DFT results

Crystal & Space group & System & Functional & Remark & Result \\
\hline
ScPb2NbO6 & Amm2 & +2% biaxial strain in the (001) plane, other dimensions held & DFT (PBEsol) & - & average nearest-neighbor distance ⟨dNN⟩ 2.036 angstrom; distance from Pb to its farthest first-shell neighbor 2.456 angstrom \\
HfSnSe2Te2 & - & two-dimensional crystal, -1% biaxial strain in its plane & DFT (PBEsol) & - & average nearest-neighbor distance ⟨dNN⟩ 2.719 angstrom; thickness between the outermost atoms 3.436 angstrom; minimum first-shell distance around Te 2.894 angstrom; distance from Te to its farthest first-shell neighbor 2.941 angstrom \\
Ba3Au2 & R-3 & at 3 GPa & DFT (PBEsol) & doubtful & average nearest-neighbor distance ⟨dNN⟩ 3.211 angstrom; distance from Ba to its farthest first-shell neighbor 3.893 angstrom \\
PbSi9 & I-4 & +3.6% shear strain between [110] and [001] & r2SCAN meta-GGA & - & average nearest-neighbor distance ⟨dNN⟩ 2.373 angstrom; minimum first-shell distance around Pb 2.613 angstrom; distance from Pb to its farthest first-shell neighbor 2.646 angstrom \\